## magnesium gallium nitride (Mg<sub>6</sub>Ga<sub>5</sub>N) (R-3c, No. 167), neutral antisite Ga on the Mg sublattice (GaMg), 24-atom host supercell
r2SCAN+SOC results
density of states within about 0.4 eV of the Fermi level: 0.270 states/eV per atom

## magnesium bismuth oxide (MgBiO<sub>3</sub>) (R-3, No. 148)
LDA results
remark: doubtful: it includes the strain energy of another functional's geometry
formation energy: -2.0 eV/atom

## Pt-Al-Sn compound Pt<sub>5</sub>AlSn (P4/mmm, No. 123), neutral antisite Sn on the Pt sublattice (SnPt) (12-fold site), 28-atom host supercell
v2-sregTM results
density of states within about 0.4 eV of the Fermi level: 0.263 states/eV per atom

## GaB4P5 (Imm2), neutral B vacancy (site 2 of 2), 30-atom cell, from the pure elements
SevenNet-l3i5 (machine-learned potential) results
formation energy: 2.3 eV

## Hf-Ir-Pd compound Hf<sub>2</sub>IrPd (Cmcm, No. 63), (010)-oriented surface, slab thickness = 9.6 Å
PET-OMat-S (machine-learned potential) results
surface energy: 1.6 J/m2

## RuPt2CuAl8 (P422), neutral Ru-on-Pt antisite (next to 8 Al and 2 Cu), 24-atom cell
r2SCAN-L results
density of states within about 0.4 eV of the Fermi level: 0.424 states/eV per atom

## V-Ir compound V<sub>5</sub>Ir (Cmmm, No. 65), (010)-oriented surface, slab thickness = 6.2 Å
r2SCAN results
mean distance to the nearest neighbour: 2.532 Å
distance between the film's outermost nuclei: 4.198 Å
shortest distance between two atoms: 2.498 Å

## FeF<sub>2</sub> (ferrous fluoride) (C2/m, No. 12), (110)-oriented surface, slab thickness = 6.5 Å
PBEsol results
remark: not the ground state
largest spin moment on one atom: 3.571 μB

## SnGe<sub>4</sub>Si (Cm, No. 8), (010)-oriented surface, 8.2 Å thick hydrogen-passivated film
r2SCAN+D3(BJ) results
electron affinity: 3.3 eV

## In<sub>2</sub>GaP<sub>2</sub>As (Cm, No. 8)
r2SCAN results
hole mass (harmonic mean over directions): 0.148 m_e

## calcium ruthenium iridium silicide (CaRuIrSi<sub>2</sub>) (I-4m2, No. 119), (100)-oriented surface, slab thickness = 4.1 Å
r2SCAN+SOC results
surface energy: 2.0 J/m2

## Ca-Zn-Al compound CaZn<sub>3</sub>Al (I4mm, No. 107), (100)-oriented surface, slab thickness = 6.2 Å
r2SCAN results
surface energy: 1.0 J/m2

## Ag-Cu compound Ag<sub>5</sub>Cu<sub>2</sub> (I4/mmm, No. 139), (101)-oriented surface, slab thickness = 11.3 Å
PBEsol results
density of states within about 0.2 eV of the Fermi level: 0.288 states/eV per atom

## Au-Ag-Zn compound Au<sub>2</sub>Ag<sub>3</sub>Zn<sub>6</sub> (C2/m, No. 12), (001)-oriented surface, slab thickness = 10.0 Å
PBEsol results
work function: 4.6 eV

## ScInN2 (C2/c), Si substituting for N (next to 3 In and 3 Sc), 1 in 16
r2SCAN+D3(BJ) results
substitution energy: 6.2 eV

## scandium cobalt bromide (Sc<sub>7</sub>CoBr<sub>12</sub>) (R-3, No. 148)
r2SCAN results
lattice constant a: 13.91 Å
lattice constant c: 9.668 Å